Calculations on cubic Pb₃Y(111) surface (Pm3̄m) (d_slab = 8.5 Å) with DFT-PBE (remark: doubtful) yield a density of states N(E) averaged over approximately EF ± 0.2 eV of 0.446 states/eV per atom.